DFT results

Task: estimate the r2SCAN+rVV10 result for FeAsP3 (space group C2/c).
Answer: net spin moment 0.00 μB/atom

Task: estimate the r2SCAN+rVV10 result for BeZr6I12 (space group R-3).
Answer: net spin moment 0.00 μB/atom

Q: What does r2SCAN give for KLa2AgS4 (space group R3m)?
A: The net spin moment is 0.00 μB/atom.

Task: estimate the r2SCAN+rVV10 result for BaBe2O3 (space group R-3m).
Answer: net spin moment 0.00 μB/atom

Q: What does r2SCAN+rVV10 give for TlCuS (space group P4/nmm)?
A: The net spin moment is 0.00 μB/atom.

Task: estimate the r2SCAN result for Th2Rh2In (space group P4/mbm).
Answer: net spin moment 0.00 μB/atom

Task: estimate the r2SCAN result for MoIrPd (space group P-3m1).
Answer: net spin moment 0.00 μB/atom

Task: estimate the r2SCAN+rVV10 result for SnTa2O7 (space group I-4m2).
Answer: net spin moment 0.00 μB/atom

Task: estimate the r2SCAN+rVV10 result for NaSnN (space group P6_3mc).
Answer: net spin moment 0.00 μB/atom

Task: estimate the r2SCAN result for La6ThO10(O2) (space group P2/m).
Answer: net spin moment 0.00 μB/atom

Task: estimate the r2SCAN+rVV10 result for CuGeI3 (space group P-3m1).
Answer: net spin moment 0.00 μB/atom

Q: What does r2SCAN give for Rb2CaZnH6 (space group Fm-3m)?
A: The net spin moment is 0.00 μB/atom.

Task: estimate the r2SCAN result for molybdenum diarsenide (MoAs2) (space group Cmc2_1).
Answer: net spin moment 0.00 μB/atom

Q: What does r2SCAN give for YNiAl2 (space group Cmcm)?
A: The net spin moment is 0.00 μB/atom.

Q: What does r2SCAN+rVV10 give for Li4TiS4 (space group I-4)?
A: The net spin moment is 0.00 μB/atom.

Task: estimate the r2SCAN+rVV10 result for Ge3S4F4 (space group P-4).
Answer: net spin moment 0.00 μB/atom

Q: What does r2SCAN give for La6O8(O2) (space group P-1)?
A: The net spin moment is 0.00 μB/atom.

Q: What does r2SCAN+rVV10 give for Pt11Bi (space group C2/m)?
A: The net spin moment is 0.00 μB/atom.

Task: estimate the r2SCAN result for Ni6Sn2GeSi (space group P-6m2).
Answer: net spin moment 0.00 μB/atom

Q: What does r2SCAN+rVV10 give for Tl2Cu3AlSe4 (space group P42/mcm)?
A: The net spin moment is 0.00 μB/atom.

Q: What does r2SCAN+rVV10 give for NaHf2ZrN4 (space group R3m)?
A: The net spin moment is 0.00 μB/atom.

Q: What does r2SCAN give for Np2GeSe (space group R-3m)?
A: The net spin moment is 0.00 μB/atom.

Q: What does r2SCAN give for MgTiIr2Sb2 (space group I-42d)?
A: The net spin moment is 0.00 μB/atom.

Task: estimate the r2SCAN result for LaThPbSb (space group P4/mmm).
Answer: net spin moment 0.00 μB/atom

Task: estimate the LDA result for Ba3Cd2Zn4O9 (space group C2/m).
Answer: net spin moment 0.00 μB/atom

Task: estimate the r2SCAN result for CaCuSb (space group P4/nmm).
Answer: net spin moment 0.00 μB/atom

Q: What does r2SCAN+rVV10 give for TaVO5 (space group P21/c)?
A: The net spin moment is 0.00 μB/atom.

Q: What does r2SCAN+rVV10 give for CsCl-type LiPd (space group Pm-3m)?
A: The net spin moment is 0.00 μB/atom.

Q: What does HSE06+D3 give for CuBe2GaTe4 (space group I-42m)?
A: The net spin moment is 0.00 μB/atom.

Task: estimate the r2SCAN result for Pd4InAl3 (space group P21).
Answer: net spin moment 0.00 μB/atom

Q: What does r2SCAN give for SrPdP (space group P2_1/c)?
A: The net spin moment is 0.00 μB/atom.

Task: estimate the r2SCAN result for half-Heusler LaAuPb.
Answer: net spin moment 0.00 μB/atom